DFT results

Calculations on the Ag₂MnCr₂Se₆(131̄) surface (No. 12) (AgSe₃-terminated, with MnCr₂ beneath) with r2SCAN yield a perpendicular relaxation of the outermost silver atoms away from the slab's central plane of -1.17 angstrom and a perpendicular relaxation of the outermost selenium atoms away from the slab's central plane of 0.35 angstrom.
Calculations on the WO₃(010) surface (No. 19) (terminated by half a layer of WO, with O beneath) with r2SCAN yield a perpendicular relaxation of the outermost oxygen atoms away from the slab's central plane of 0.77 angstrom and a perpendicular relaxation of the outermost tungsten atoms away from the slab's central plane of -0.95 angstrom.
Calculations on the (11-21) surface of β-V2N (P-31m) (ending in half a plane of N over 3 V) with r2SCAN yield a perpendicular relaxation of the outermost nitrogen atoms away from the slab's central plane of -0.18 angstrom.
With r2SCAN, we obtain for the BaB₂O₄(101̄10) surface (No. 167) (O-terminated, with BO beneath) a perpendicular relaxation of the outermost oxygen atoms away from the slab's central plane of -0.76 angstrom.
With r2SCAN, we obtain for the (20-1) surface of Sr2Mg(BO3)2 (C2/m) (ending in BO over Sr) a perpendicular relaxation of the outermost boron atoms away from the slab's central plane of -0.23 angstrom and a perpendicular relaxation of the outermost oxygen atoms away from the slab's central plane of 0.08 angstrom.
With r2SCAN, we obtain for the Sr₂Ir(331) surface (No. 225) (Sr-terminated, with Ir beneath) a perpendicular relaxation of the outermost strontium atoms away from the slab's central plane of -0.06 angstrom.
With r2SCAN+U, we obtain for the (110) surface of MnGa2O4 (Fd-3m) (ending in half a plane of Ga over O) a perpendicular relaxation of the outermost gallium atoms away from the slab's central plane of -0.05 angstrom.
With r2SCAN, we obtain for the SrPdPt(011) surface (No. 74) (terminated by half a layer of Pd, with Sr beneath) a perpendicular relaxation of the outermost palladium atoms away from the slab's central plane of -0.12 angstrom.
With r2SCAN+rVV10, we obtain for the (10-1) surface of Ba2TiSe4 (P21/m) (ending in Ba over Se) a perpendicular relaxation of the outermost barium atoms away from the slab's central plane of -0.18 angstrom.
With r2SCAN+rVV10, we obtain for the (101) surface of stannite Cu2HgGeTe4 (I-42m) (ending in half a plane of Hg over Te) a perpendicular relaxation of the outermost mercury atoms away from the slab's central plane of -1.17 angstrom.
With r2SCAN, we obtain for the LiNO₃(0001) surface (No. 167) (terminated by half a layer of Li, with NO₃ beneath) a perpendicular relaxation of the outermost lithium atoms away from the slab's central plane of -0.73 angstrom.
With r2SCAN, we obtain for the CsUO₂(SeO₃)Cl(011) surface (No. 14) (Cl-terminated, with O beneath) a perpendicular relaxation of the outermost chlorine atoms away from the slab's central plane of -0.10 angstrom.
Calculations on the CsCl-type NiGa(110) surface (NiGa-terminated, with NiGa beneath) with r2SCAN yield a perpendicular relaxation of the outermost gallium atoms away from the slab's central plane of 0.14 angstrom and a perpendicular relaxation of the outermost nickel atoms away from the slab's central plane of -0.10 angstrom.
With r2SCAN, we obtain for the scheelite-type LiBiF₄(112) surface (F-terminated, with 2 F beneath) a perpendicular relaxation of the outermost fluorine atoms away from the slab's central plane of -0.07 angstrom.
With r2SCAN, we obtain for the Ba₂CaPd₃O₆(111) surface (No. 69) (O-terminated, with CaPdO beneath) a perpendicular relaxation of the outermost oxygen atoms away from the slab's central plane of -0.38 angstrom.
With r2SCAN, we obtain for the Y₄AlN₃(101̄2) surface (No. 194) (terminated by half a layer of Y, with N, Al, half a layer of Y, YN, half a layer of Y, Y, 2 N, N, Al, Y, half a layer of Y and YN beneath) a perpendicular relaxation of the outermost yttrium atoms away from the slab's central plane of -0.19 angstrom.
With r2SCAN, we obtain for the TiCuGe(210) surface (No. 62) (Ge-terminated, with Ti beneath) a perpendicular relaxation of the outermost germanium atoms away from the slab's central plane of 0.04 angstrom.
With r2SCAN, we obtain for the Fe₄AlSi₃(001) surface (No. 123) (terminated by half a layer of AlSi, with 2 Fe beneath) a perpendicular relaxation of the outermost aluminum atoms away from the slab's central plane of -0.07 angstrom and a perpendicular relaxation of the outermost silicon atoms away from the slab's central plane of -0.24 angstrom.
Calculations on the CoNi₃(101̄4) surface (No. 166) (CoNi₃-terminated, with CoNi₃ beneath) with r2SCAN yield a perpendicular relaxation of the outermost nickel atoms away from the slab's central plane of -0.02 angstrom and a perpendicular relaxation of the outermost cobalt atoms away from the slab's central plane of -0.06 angstrom.
Calculations on the K₃H₅P₄O₁₄(110) surface (No. 15) (terminated by H (out of KHPO₂), with half a layer of O, HPO, K, O, O, O, half a layer of O, HPO, KPO₂ (out of KHPO₂) and O beneath) with r2SCAN yield a perpendicular relaxation of the outermost hydrogen atoms away from the slab's central plane of -0.67 angstrom.
Calculations on the (110) surface of Sr3WO6 (C2/m) (ending in half a plane of Sr over O) with r2SCAN yield a perpendicular relaxation of the outermost strontium atoms away from the slab's central plane of -0.35 angstrom.
With r2SCAN, we obtain for the BaP₁₀(110) surface (No. 36) (P-terminated, with P and P beneath) a perpendicular relaxation of the outermost phosphorus atoms away from the slab's central plane of -0.09 angstrom.
With r2SCAN, we obtain for the (100) surface of Ba3Ta5O15 (P4/mbm) (ending in O (out of TaO2) over TaO (out of TaO2) and Ba) a perpendicular relaxation of the outermost oxygen atoms away from the slab's central plane of -0.15 angstrom.
Calculations on the Ni₈Pd(100) surface (No. 139) (terminated by 3 Ni, with Ni₂Pd beneath) with r2SCAN yield a perpendicular relaxation of the outermost nickel atoms away from the slab's central plane of -0.13 angstrom.